{"compound": "Th3RuAl5", "space_group": "P-62m", "method": "DFT (PBEsol)", "theoretical bandgap energy [eV]": 0.0}
{"compound": "CaCuN", "space_group": "P4_2/mmc", "method": "HSE06 with spin-orbit coupling", "HSE06+SOC band gap [eV]": 1.39, "E_inv (HSE06, negative for inverted bands) [eV]": 1.42, "topologically nontrivial band gap calculated with HSE06 [eV]": 0.00}
{"compound": "HgPdS2", "space_group": "P2_1/c", "method": "r²SCAN, of the electrons alone, at long wavelengths", "linear birefringence": 0.420, "refractive index (RI)": 3.340}
{"compound": "ZrNiP", "space_group": "Pnma", "method": "PBEsol, from the Fermi surface", "directionally averaged Drude plasma energy [eV]": 2.44}